AuSb3 [R-3m, no. 166] was studied in r2SCAN+rVV10, where its states at Fermi level with spin-orbit coupling equals 0.45 per eV per atom.

Within HSE, MgIn2Sn6 [C2/m, no. 12] is found to have a calculated band gap with spin-orbit coupling of 0.00 eV.